Calculated properties

FeBe₄Al intermetallic [No. 216]
functional: DFT (LDA)
magnetization M: 0.00 μ_B/atom

Nb₂Ge (niobium germanide) [No. 129]
functional: DFT-PBEsol
magnetization M: 0.00 μ_B/atom

Sc₅Co₂ intermetallic [No. 15]
functional: DFT-r2SCAN
magnetization M: 0.00 μ_B/atom

HfIr₆InB (hafnium iridium indium boride) [No. 216]
functional: DFT-r2SCAN
magnetization M: 0.00 μ_B/atom

Ag3SnGe3SiP6 [Cm]
functional: r2SCAN+rVV10
magnetization M: 0.00 μ_B/atom

Fe₃Cr₃W₈N₁₆ (iron chromium tungsten nitride) [No. 164]
functional: DFT-r2SCAN
remark: the magnetic order is undecided
magnetization M: 0.33 μ_B/atom

AsO₂ [No. 62]
functional: r2SCAN+rVV10
magnetization M: 0.00 μ_B/atom

ScNb3Se6 [P6322]
functional: r2SCAN+rVV10
magnetization M: 0.00 μ_B/atom

KAu intermetallic [No. 63]
functional: DFT-r2SCAN
magnetization M: 0.00 μ_B/atom

InSbSeS₂ [No. 156]
functional: optB86b-vdW
magnetization M: 0.00 μ_B/atom

InSnBi intermetallic [No. 109]
functional: r2SCAN+rVV10
magnetization M: 0.00 μ_B/atom

InPSe₂S₂ [No. 1]
functional: r2SCAN+rVV10
magnetization M: 0.00 μ_B/atom

NaMg5B10C2 [Amm2]
functional: DFT-r2SCAN
magnetization M: 0.00 μ_B/atom

CdSe (cadmium selenide) [No. 223]
functional: DFT-r2SCAN
magnetization M: 0.00 μ_B/atom

HfO₂ (hafnium oxide) [No. 87]
functional: PBE0
magnetization M: 0.00 μ_B/atom

ZnGaAlGeAs₄ [No. 82]
functional: DFT-r2SCAN
magnetization M: 0.00 μ_B/atom